Calculated properties

Task: estimate the revTPSS result for In1 Ru2 Ta1 in No. 225.
Answer: volume per atom 16 Å^3/atom

Q: What does rev-vdW-DF2 give for ordered In0.6Al0.4P in No. 119?
A: The volume per atom is 24 Å^3/atom.